Calculated properties

crystal, space group, case, functional, a-axis lattice constant [Å], cell parameter along the b axis [Å], c [Å], "doped-site bond distance d_avg, averaged over the 4 nearest neighbours [Å]", relative change in volume per atom [%]
monoclinic In6As5Sb, C2, "lead atom occupying an indium lattice site (next to 4 As), 1 in 24", PBEsol, 6.174, 18.54, 6.182, 2.771, 0.871